Computed values

[HSE] InGaZnO4 (P2/m), Zn on Ga's site, with its cations ordered, net spin 2 μB at charge +1 and 1 μB at charge 0, in a metastable form at charge +1 (remark: such energies were too low in their lab check): E_em for electron capture at q = +1 (vertical, if radiative) = 2.10 eV, vertical photoionisation energy for hole release from charge state +1 = 0.92 eV
[LAK + Landauer transport] N at the Σ5 symmetric tilt GB in bcc Mo with boundary plane (310) and tilt axis [001], interstitial solute, N/A = 1.27 nm⁻² (remark: the same calculation in r2SCAN missed its lab check on pure metals' clean boundaries): excess specific resistance relative to the clean boundary = 0.14 fΩ m², RA product = 0.843 fΩ m², average reflection probability R = 49.9 %, Landauer conductance per unit cross-sectional area = 0.5922 ×10¹⁵ S/m²
[RPBE] Te at the Σ5 (310)[001] symmetric tilt grain boundary in fcc Ag, one solute atom per 1.07 nm² (remark: the same calculation in r2SCAN missed its lab check): solute segregation energy to the lowest-energy site from a substitutional site in bulk Ag (negative if bound) = -0.47 eV
[r²SCAN] substitutional F on the O site in amorphous Ga-Zn-O (Ga:Zn = 1:1), charge -1, as a fluoride ion, with two electrons trapped near it, with F bonded to Zn at 1.98 Å, Zn at 2.09 Å, Zn at 2.11 Å (remark: a learned potential made the glass): highest local vibrational mode frequency of the defect (harmonic, frozen host) = 373 cm^-1, q_Bader of that F = -0.79 e
[PBE0-D3(BJ)//ωB97X-D3(BJ)] gas-phase ion-pair dissociation e⁻ + CrF3 → CrF2⁺ + F⁻ + e⁻ (remark: not checked against measurements): thermochemical threshold at 0 K = 11.09 eV
[HSE06 on r2SCAN geometries] amorphous 3:2:1 indium-gallium-zinc oxide, O atom (bonded to 1 In, 1 Ga and 1 Zn; 2.91 Å from the defect) at an O vacancy (charge +2; the missing O was bonded to 2 In and 1 Zn; nearest metals In at 2.3 Å, In at 2.6 Å, Zn at 2.8 Å, Ga at 2.9 Å and Ga at 3.4 Å) (remark: such values missed their lab check; a learned potential made the glass): ¹⁷O NMR quadrupolar coupling parameter C_Q = 5.01 MHz
[optB88-vdW//rev-vdW-DF2] AlHBr(a) → AlH(a) + Br(a) on the Al-terminated (110) face of Al3Ta (remark: the same calculation in rev-vdW-DF2 missed its lab check): reaction barrier measured from the adsorbed reactant = 0.47 eV
[r²SCAN] amorphous 2:2:1 indium-gallium-zinc oxide, In atom (bonded to 7 O; to 6 O without the defect; 2.75 Å from the defect) at interstitial H (charge +1; as a hydroxyl; nearest metals In at 2.5 Å, In at 2.7 Å, In at 2.7 Å, In at 2.7 Å and Zn at 2.7 Å) (remark: not checked against measurements; a learned potential made the glass; includes a lasting rearrangement of the glass; without the cell's charged background, about 0.2 eV higher per unit of positive charge; with the core hole its sign may differ): initial-state contribution to the In 1s binding energy shift from the average over In atoms in the defect-free film = -0.06 eV, change in the atom's initial-state In 1s binding energy on introducing the defect = 0.17 eV
[optB88-vdW//rev-vdW-DF2] reaction Ni(Me-amd)* → Ni(CH3NC(CH3)NCH2)* + H* on Ni/Si-terminated NiSi(111), Me-amd: N,N'-dimethylacetamidinate (remark: this method puts whole depositions too far uphill): ΔE_rxn (species adsorbed separately) = -0.41 eV
[HSE] polar orthorhombic (Pca21) HfO2 with Zr on 50% of the cation sites, stress-free, one quasi-random Hf16Zr16O64 cell, single domain, axis 1 the long one and 3 along the polarization as counted from fluorite (remark: not checked against measurements): C11 = 370 GPa, C22 = 415 GPa, C33 = 407 GPa, C23 = 133 GPa, C13 = 105 GPa, C12 = 141 GPa
[PBEsol + non-self-consistent spin-orbit coupling on rescaled r2SCAN geometries] Ir (iridium) (No. 225), unsupported (110) film with a thickness of 2.32 nm, made, number of atomic layers: 17, T: 300 K, transport axis: [1-10] (remark: not checked against measurements): ballistic electrical conductance per unit transverse length = 42.3 G₀/nm, specific ballistic conductance G_b/A = 1.42 ×10¹⁵ S/m², (G_bal/A)/(G_bal/A)_bulk = 0.732, conductivity normalised by its bulk value at the same constant τ = 0.553
[HSE] an O vacancy with added NH near the interface of amorphous HfO2 on amorphous In2O3, 2.0 Å into the amorphous HfO2 from interface 1 (remark: one site in one model; the passivant doesn't stay bonded at the defect; this method missed its lab check): isotropic N-14 hyperfine coupling constant of the atom with the largest spin density, charge state +4 = 22.0 MHz